Ag (Fm-3m) | DFT-LDA (remark: doubtful) | mean density of states in a window of roughly ±0.4 eV centred on E_F: 0.261 states/eV per atom
TiNbRu4Al2 intermetallic (R-3m, no. 166), (11-20) surface, film 8.6 angstroms in thickness | r²SCAN | electron work function: 4.59 eV
Li3LaCSe (P3m1), (11-20) surface, 10.1 Å film | AM05 | electron affinity (EA): 1.34 eV
WSiC2 (P6_3mc, no. 186), substitutional aluminum impurity at the silicon site, 1 out of 8 | GGA-PBE (remark: doubtful: it includes the strain energy of another functional's geometry) | ΔE_sub: 0.12 eV
Ta2BP (R-3m), (11-20) surface, 10.0 Å film | SevenNet-l3i5 (machine-learned potential) | E_surf: 2.03 J m-2
AlBN2, 2D sheet | HSE | ionization potential (IP): 6.14 eV
CoNiGeSi (Pmn2_1, no. 31) | GGA-PBE | cell volume per atom: 12.7 Å³/atom
Co3Pd intermetallic (Imm2, no. 44) | GGA-PBEsol | magnetization M: 1.41 μ_B/atom
zircon (ZrSiO4), (110) surface, film 7.1 angstroms in thickness | rigid-ion Morse (force field) | E_surf: 2.28 J m-2
ordered Al0.125Ga0.875N (P3m1, no. 156) | GGA-PBEsol | calculated density: 5.787 g/cm^3 | ⟨d_NN⟩: 1.927 Å | unit cell dimension a: 6.344 Å | lattice constant c: 5.163 Å | average distance between Ga and its 4 nearest neighbours: 1.946 Å | average distance between Al and its 4 nearest neighbours: 1.899 Å
NiAs-type CrTe (11-20), film 6.1 angstroms in thickness | GGA-PBEsol | E_surf: 0.72 J m-2
ordered In0.8Ga0.2As (Imm2, no. 44) | GGA-PBE | ΔE_f: -0.25 eV atom⁻¹
cinnabar-type CdTe (10-10), film 17.0 angstroms in thickness | GGA-PBEsol | electron affinity (EA): 4.11 eV [measured: CdTe (cubic, F-43m): electron affinity = 4.28 eV]
Hf2Zr2P4ICl3, 2D sheet | r²SCAN (remark: doubtful: it includes the strain energy of another functional's geometry) | ΔE_f: -1.25 eV atom⁻¹
ordered CoGe0.25Si0.75 (R3, no. 146), neutral hydrogen interstitial, 32-atom supercell, referenced to the pure elements | AM05 (remark: doubtful: it includes the strain energy of another functional's geometry) | E_f: 0.62 eV
Al2PAs (R3m), neutral As vacancy, under +1.2% of biaxial strain in the (0001) plane ({111} on the underlying cubic axes), 52-atom cell | GGA-PBE | computed widest DOS gap near the Fermi level E_F: 1.109 eV